Simulation summary

| crystal | case | functional | remark | result |
|---|---|---|---|---|
| excess carbon atom in a-W2N | in one cell, at the highest saddle of the easiest endless path, with nearby atoms W 2.04, W 2.05, W 2.09, W 2.13, W 2.50 Å away | DFT-r2SCAN | a learned potential made the glass; no mode is imaginary here, as the unstable one also moves the host | ν_min of the three C modes (host fixed) 135 cm^-1; C vibrational frequency (host atoms fixed, middle of three modes) 678 cm^-1; frequency of the highest of three localized C vibrations with the host held fixed 728 cm^-1 |
| gas-phase reaction GaBr2 → GaBr + Br | - | CCSD(T)//PBE0-D3(BJ) | not checked against measurements | bond dissociation energy at 298 K (as an enthalpy) 136.8 kJ mol⁻¹ |
| substrate-free HfO2 film 8 cation layers thick, cut parallel to the (011) plane of the monoclinic P21/c crystal | clean surface, 2×1 supercell | r2SCAN+rVV10 | not checked against measurements | surface stress σs parallel to the 10.17 Å side of the cell (+ tensile, − compressive) -1.66 N/m; surface stress component perpendicular to the 10.17 Å axis (positive in tension) 2.11 N/m; surface shear stress magnitude along the 10.17 Å cell vector 0.31 N/m |
| Ru(0001) (clean surface) | reaction Ru(cymene)(chd) → C16H21Ru* + H* (by C-H scission; Ru(cymene)(chd) = (1,3-cyclohexadiene)(p-cymene)ruthenium), 1.01 nm² supercell, gas pressure 10 Pa | transition-state theory on optB88-vdW//r2SCAN+rVV10 | r2SCAN+rVV10 missed its lab check on sticking probabilities; a higher saddle may lie on the way; assumes that the H is carried off; crowded by its periodic images; the adsorbed molecule has a nearly broken bond; with estimated vibrations | log10 of net reaction events per site per second at 150 °C, disregarding competing reactions 2.4; log10 of net reaction events per site per second at 250 °C, disregarding competing reactions 3.9; log10 of net reaction events per site per second at 350 °C, disregarding competing reactions 4.1; log10 of net reaction events per site per second at 450 °C, disregarding competing reactions 4.0 |